First-principles data

We ran HSEsol on the (10-10) surface of Sc2Pd3Al (P-3m1) (3.9 Å film) (remark: doubtful: it includes the strain energy of another functional's geometry) and found that its surface formation energy is 1.65 J/m^2. We ran HSE06 on Si substituting for N (site 2 of 2) in Y5ScN6 (C2/m) (1 in 24) and found that its substitution energy E_sub is 6.25 eV.